Q: What does rMS-RPBEl give for AuCuEuGe2 [F222]?
A: The electronic density of states near the Fermi level (within about 0.4 eV) is 1.515 states/eV per atom, the near-EF spin polarization is 80.45 % and the largest single-site spin moment (m_max) is 6.500 μB.

Task: estimate the r2SCAN+rVV10 result for the (110) surface of MoNiCu2 [P4mm] (3.7 Å film).
Answer: γ_surf 2.47 J/m2

Q: What does r2SCAN+rVV10 give for neutral silicon on the nickel site (next to 5 Si and 3 V) in Ni2Si3V [R3m] (24-atom supercell, elemental reference states)?
A: The E_f is 1.99 eV.

Q: What does DFT-PBEsol give for a neutral missing chromium atom in CrH6Rb3 [Fm-3m] (40-site supercell)?
A: The net spin magnetisation per cell is 8.001 μB and the largest single-site spin moment (m_max) is 2.110 μB.

Q: What does PBEsol+DMFT give for LaRhSn [P31m]?
A: The largest long-lived d-shell local moment in the paramagnetic state is 0.040 μB and the highest instantaneous on-site magnetic moment of the d electrons is 1.175 μB.

Q: What does DFT-HSE06 give for silicon at the arsenic position (site 1 of 2) in Al8As2P3Sb3 [Cm] (1 of 4 replaced)?
A: The computed largest Eg near the Fermi energy is 1.111 eV and the computed electronic gap between occupied and empty levels is 0.000 eV.

Task: estimate the DFT-r2SCAN result for a (110)-oriented surface of InIrMgZr [F-43m] (4.6 Å thick).
Answer: γ_surf 1.45 J/m2

Task: estimate the HSE12 result for magnesium at the lutetium position (site 2 of 2) in Lu2O4Zn [C2/m] (1 of 8 replaced).
Answer: computed largest Eg near the Fermi energy 3.840 eV, computed electronic gap between occupied and empty levels 0.749 eV, net spin magnetisation per cell 1 μB and largest single-site spin moment (m_max) 0.482 μB

Q: What does r2SCAN+D3(BJ)+SOC give for neutral yttrium on the antimony site in Ga2SbY [P4/mmm] (32-site supercell)?
A: The electronic density of states near the Fermi level (within about 0.4 eV) is 0.411 states/eV per atom.

Task: estimate the r2SCAN+SOC result for AgSe5Sn4 [I4/m] (remark: doubtful: it includes the strain energy of another functional's geometry).
Answer: formation energy from the elements -0.36 eV/atom

Task: estimate the r2SCAN+D3(BJ) result for phosphorus at the tellurium position in Hf3S3Se2Te [P3m1] (1 of 4 replaced).
Answer: unit-cell edge length a 3.697 Å, length of lattice vector c 18.49 Å, average distance from the dopant site to its 3 nearest neighbors 2.541 Å and atomic volume change ΔΩ/Ω0 -1.188 %

Q: What does PET-OMat-S (machine-learned potential) give for In2NSb [Pmc21]?
A: The bulk modulus is 60 GPa.

Q: What does HSE12s give for YbAs [Fm-3m]?
A: The electronic density of states near the Fermi level (within about 0.4 eV) is 0.911 states/eV per atom.

Q: What does DFT-r2SCAN give for a neutral missing gallium atom (site 5 of 5) in AlGa5InSb7 [Cm] (28-atom supercell, elemental reference states) (remark: doubtful)?
A: The E_f is 2.57 eV.

As measured, undoped MgTiO3 (R-3) has a band gap of 3.7 eV (298 K).
Q: What does B3PW91 give for Bi substituting for Ti in LiNbO3-type MgTiO3 [R3c] (1 in 8) (remark: doubtful)?
A: The computed largest Eg near the Fermi energy is 1.671 eV.

Q: What does DFT-HSE06 give for AsAuO4 [I-4]?
A: The bulk modulus is 54 GPa.

Q: What does DFT-r2SCAN give for a neutral Ca vacancy (site 2 of 2) in Ca2AgBiSe4 [P2/m] (32-atom cell, from the pure elements)?
A: The E_f is 5.56 eV.

Task: estimate the DFT-PBEsol result for Cl6HgRbTl [P312].
Answer: lowest optical-branch frequency at the BZ center (negative for an imaginary mode) 31.42 cm^-1, mean high-frequency relative permittivity 3.195 and n∞ (orientational average) 1.788

Q: What does DFT-r2SCAN give for a (100) thin film of Al4MgY (~9 Å thick ({11-20} of the parent hexagonal lattice), outermost Mg replaced by Ag)?
A: The E_vac − EF is 4.04 eV.

Task: estimate the HSE06+D3 result for a 2D slab of InS3Sc [P21/m] (number of layers: 1).
Answer: average nearest-neighbour interatomic distance 2.465 Å, vertical height h between the lowest and highest atoms 7.371 Å, unit-cell edge length a 3.842 Å and b-axis lattice constant 6.456 Å

Q: What does DFT-PBEsol give for Ta substituting for U in UAgCu4 [F-43m] (1 in 4) (remark: not the ground state)?
A: The near-EF spin polarization is 65.55 %.

Q: What does optB88-vdW give for neutral sulfur on the selenium site (site 4 of 7) in Pt2SSe7Ti2 [P3m1] (36-atom supercell, elemental reference states) (remark: doubtful: it includes the strain energy of another functional's geometry)?
A: The E_f is -0.38 eV.

Q: What does PET-OMAD-S (machine-learned potential) give for neutral molybdenum on the tungsten site (next to 2 Mo and 6 W) in MoW8 [I4/mmm] (W-rich limit, 27-atom supercell)?
A: The E_f is 0.01 eV.

Task: estimate the DFT-HSE06 result for a (110)-oriented surface of AsLa2Te [P4/mmm] (12.5 Å thick) (remark: doubtful).
Answer: electronic density of states near the Fermi level (within about 0.2 eV) 0.285 states/eV per atom

Task: estimate the DFT (LDA) result for Hf substituting for Pt (site 1 of 3) in PtS [P42/m] (1 in 16).
Answer: computed electronic gap between occupied and empty levels 0.000 eV

Task: estimate the DFT-PBEsol result for tellurium at the sulfur position (next to 3 Sn) in a sheet of S4Se2Sn2Ta (1 of 12 replaced).
Answer: substitution energy 0.68 eV

Q: What does DFT-HSE06 give for neutral germanium on the silicon site (4-fold site) in Ge2HfN8Si3 [C2/m] (56-site supercell)?
A: The computed largest Eg near the Fermi energy is 2.597 eV and the computed electronic gap between occupied and empty levels is 2.597 eV.

Task: estimate the DFT-PBEsol result for a (111)-oriented surface of GaRh3 [Pm-3m] (6.6 Å thick).
Answer: E_vac − EF 4.99 eV

Task: estimate the HISS result for neutral tin on the germanium site (4-fold site) in Ge3La2SnZn4 [P-4m2] (30-site supercell).
Answer: electronic density of states near the Fermi level (within about 0.4 eV) 0.298 states/eV per atom

Task: estimate the DFT-PBEsol result for a neutral interstitial hydrogen atom in GaIn7Sb8 [Pmm2] (32-atom supercell, elemental reference states) (remark: doubtful).
Answer: E_f 0.97 eV

Task: estimate the CHGNet 0.3.0 (machine-learned potential) result for Cs2KNiF6 [Fm-3m].
Answer: atomic volume 18.8 Å³ per atom

Q: What does AM05 give for AuAg7 [Fm-3m]?
A: The electronic density of states near the Fermi level (within about 0.4 eV) is 0.268 states/eV per atom.